Simulation summary

Bi3AsS6 in Cmc21, Sb substituting for S (next to 1 As and 3 Bi), 1 in 24
functional: PBEsol
remark: doubtful
total magnetic moment per cell: 0.233 μB
maximum atom-resolved spin moment: 0.048 μB

Hf6 Pt1 Se2 in P-62m, (10-10) surface, d_slab = 6.4 Å
functional: r²SCAN
E_vac − EF: 3.81 eV